First-principles data

When self-trapped holes (a peroxide at charge +2) in amorphous InGaZnO4 (cooled at 270 K/ps) (on atoms within a few Å of an O site at the valence band maximum, originally bonded to Zn at 1.94 Å, Zn at 1.99 Å, Zn at 2.00 Å and In at 2.22 Å, Fermi level at the CBM, relative to the perfect film) is calculated with DFT (r2SCAN) (remark: a learned potential made the glass; not checked against measurements, and a related check on crystals missed; one site in one model), the formation energy at charge +2 is 2.35 eV.

When interstitial P in 3C-SiC [F-43m] (charge +1, no free-carrier scattering) is calculated with r2SCAN + T-matrix and Boltzmann transport (remark: this method missed its lab check on dopants that give free carriers; the defect's scattering is probably a little low; may not be converged in the phonon mesh), the concentration of defects at which the phonon thermal conductivity at 300 K falls by 10% is 2.1e+18 per cm³ and the concentration of defects at which the phonon thermal conductivity at 300 K falls by 50% is 4e+19 per cm³.

We ran ωB97M-V/SMD//B3LYP-D4 on the aqueous cleavage of the Zn-S bond of Zn(OH)(H2O)2-SH (a cluster model of ZnS) by H3PO4 (3 further explicit waters, etchant at 1 mol/L, a path on which the metal first binds the new group) (remark: this method missed its lab check; includes the metal's uptake of water; the metal may hold too few waters) and found that its relative electronic energy of the pre-reactive complex (separated reactants set to zero) is -123.2 kJ/mol, its electronic energy of the first transition state (Zn-O bond formation) relative to the separated reactants is -113.3 kJ/mol, its ΔE$_{el}$ of the intermediate vs. separated reactants (scissile bond intact, new non-aqua ligand on the metal) is -136.0 kJ/mol, its electronic energy ΔE of the second TS (rupture of the Zn–S bond) measured from the separated reactants is -76.5 kJ/mol and its E$_{elec}$(PC) rel. to isolated reactants is -85.0 kJ/mol.

We ran ωB97X-D3(BJ) on the reactant complex of the gas-phase protolysis Ir(Me-amd)(CO)2 + HI → IrI(CO)2 + HMe-amd (singlet; HMe-amd: N,N'-dimethylacetamidine, Me-amd: N,N'-dimethylacetamidinate) and found that its distance between the Ir and N atoms whose bond is broken in the reaction is 2.08 Å, its Mayer bond index of the Ir-N bond that the reaction cleaves is 1.09, its distance between the H and I atoms whose bond is broken in the reaction is 1.75 Å, its Mayer bond index of the H-I bond that the reaction cleaves is 0.68, its Ir–I distance (bond formed in the reaction) is 3.56 Å and its Mayer bond order of the Ir–I bond formed in the reaction is 0.18.